First-principles data

formula & symmetry & case & theory & result & experimental value \\
\hline
Hf3Te5Se & R3 & - & rVV10 & crystallographic density D_x 7.543 g cm⁻³; mean nearest-neighbour (NN) spacing 2.821 Å; unit cell dimension a 6.884 Å; cell parameter along the c axis 20.16 Å; average nearest-neighbor distance at the 6-coordinate Hf site 2.884 Å & - \\
BaAl2O4 & P6322 & -1.5% uniaxial strain along [0001] & HSE06+BSE & BSE refractive index at 589 nm 1.793 & unstrained BaAl2O4 (P63): refractive index 1.683 (at 589 nm) \\